DFT results

When trigonal AlGaNP [No. 156] (uniaxial [11-20] strain of -0.75%) is calculated with SevenNet-l3i5 (machine-learned potential) (remark: without LO-TO splitting), the highest-frequency Γ mode without LO–TO splitting is 659 cm⁻¹.
When ScO2 [P-1] (+3% uniaxial strain along [001], other dimensions held) is calculated with MACE-MPA-0 (machine-learned potential) (remark: without LO-TO splitting), the highest-frequency Γ mode without LO–TO splitting is 1004 cm⁻¹.
When Mg2Zn2Se3Te [R3m] is calculated with DFT-PBEsol (remark: without LO-TO splitting), the highest-frequency Γ mode without LO–TO splitting is 311 cm⁻¹.
We ran PET-OMat-S (machine-learned potential) on tetragonal FeNiPt2 [No. 123] (+1% biaxial strain in (001), no Poisson relaxation) (remark: without LO-TO splitting) and found that its highest-frequency Γ mode without LO–TO splitting is 210 cm⁻¹.